Simulation summary

Within r2SCAN+U, Sr2TbCu2GaO7 (space group Ima2, no. 46) (remark: 4f levels left out) is found to have a formation energy relative to the convex hull of 0.0 meV per atom, a ρ_calc of 6.32 g/cm^3 and a net non-4f magnetic moment of 0.00 μB per formula unit.
Within r2SCAN+rVV10, C16H28N10O10Zn (space group P-1, no. 2) is found to have a formation energy relative to the convex hull of 191 meV per atom, an E_coh of 4.53 eV per atom and a ρ_calc of 1.70 g/cm^3.
C14H11ClF3N (space group P-1, no. 2) was studied in r2SCAN+rVV10, where its m*_DOS (electrons) equals 5.3 m0, its CB effective density of states at 300 K equals 3e+20 cm^-3, its splitting between the lowest and second-lowest conduction bands equals 0.02 eV, its m_h* equals 15 m0, its effective hole mass for density of states calculations equals 12 m0 and its effective density of states at the valence band edge at 300 K equals 1.1e+21 cm^-3.
FeSbS (space group P21/c, no. 14) was studied in HSE06, where its calculated E_g^dir equals 1.67 eV, its calculated band gap with SOC equals 1.29 eV and its calculated minimum direct band gap with spin-orbit coupling equals 1.63 eV.
MnIn2SbO8 (space group Cmmm, no. 65) was studied in r2SCAN+U, where its first-neighbor distance r(Mn–O) equals 1.85 angstrom, its first-neighbor distance r(Sb–O) equals 1.94 angstrom and its first-neighbor distance r(In–O) equals 2.10 angstrom.
Within r2SCAN, Mg3Ag2Au (space group P-3m1) is found to have a real part of the relative permittivity at 633 nm of -16 and an imaginary part of the dielectric function at 633 nm of 21.
the Cs-Ga compound CsGa3 (space group I-4m2, no. 119) was studied in r2SCAN shifted to the HSE06 gap, where its long-wavelength refractive index equals 5.10, its electronic contribution to the dielectric constant equals 26.0, its real refractive index (589 nm) equals 4.43, its zero-frequency electronic birefringence Δn(0) equals 0.709, its birefringence value (Δn) at λ = 589 nm equals 1.609 and its E_onset (direct absorption, α = 1/μm) equals 0.73 eV.
Cu4W3MoO16 (copper tungsten molybdenum oxide) (space group P1, no. 1) was studied in r2SCAN, where its energy offset ΔE to the next same-spin valence band equals 0.01 eV.
Within r2SCAN+U, magnesioferrite (MgFe2O4) is found to have an energy offset ΔE to the next same-spin valence band of 0.02 eV.
C16H15BrN2O2 (space group Cc, no. 9) was studied in r2SCAN+rVV10, where its principal EFG component V_zz at the Br site equals 74.8 ×10²¹ V/m², its Br quadrupolar asymmetry parameter η_Q equals 0.06, its Br NQCC (absolute value) equals 559 MHz and its highest ν_NQR(Br) equals 279 MHz.
Within r2SCAN, CuFe2S4 (space group R3m) is found to have a calculated E_g^dir of 0.26 eV.
Within r2SCAN+rVV10, NaTl2In3Cl6 (sodium thallium indium chloride) (space group C2/m, no. 12) is found to have a formation energy relative to the convex hull of 67 meV per atom, an E_coh of 3.02 eV per atom, a ρ_calc of 4.82 g/cm^3 and an E_form (SOC) of -1.182 eV per atom.